[DD-PBE0 on HSE06 geometries] monoclinic ZrO2 (P21/c), Ru on Zr's site, charge +1, spin 3/2, about C1 symmetry, nucleus: Zr with 7 O at 2.05 to 2.33 Å, 3.37 Å from the atom with the most spin (remark: not checked against measurements): quadrupole coupling eQVzz/h of ⁹¹Zr = -29.8 MHz